First-principles data

Compound; System; Functional; Remark; Areal density of contacts from the film's N to the electrode's Ti [per nm²]; Shortest length of contacts from the film's N to the electrode's Ti [Å]; Mean length of contacts from the film's N to the electrode's Ti [Å]; Areal density of contacts from the film's Al to the electrode's Ti [per nm²]; Shortest length of contacts from the film's Al to the electrode's Ti [Å]; Mean length of contacts from the film's Al to the electrode's Ti [Å]
WZ Al0.86Sc0.14N(0001) between (0001)-oriented titanium plates with no voltage across them; 8 cation planes thick, ordered alloy with zigzag chains of the rarer cation, hcp Ti strained to fit the film, single domain, at the interface that the polarization points toward; r²SCAN+rVV10; "not checked against measurements; an interface reacted"; 1.6; 2.28; 2.28; 26.3; 2.64; 3.02